Formula  Space group  System  Functional  Calculated band gap Eg [eV]  measured
Cd2Hg2S3Se  Pm  -0.75% biaxial strain in the (010) plane  HSE  1.0  -
C9H5N  P-1, #2  +1.5% biaxial strain in the (001) plane, other dimensions held  rVV10  2.8  -
Zn2Ge2PAs3  C2  -  r²SCAN  0.8  -
wurtzite MgTe  -  -3% uniaxial strain along [11-20]  LDA  2.0  unstrained MgTe (β, wurtzite, P63mc): band gap = 3.49 eV (direct)
C7H9NO2S  P1, #1  at 2 GPa  r²SCAN+rVV10  4.1  -
FrAgCu2S2  C2/c, #15  P-1 order  LC-ωPBE  7.3  -
InGa4P2As3  Imm2, #44  -  MN12-SX  1.2  -
Hf2NbMo3  R-3m, #166  -  LDA  0.0  -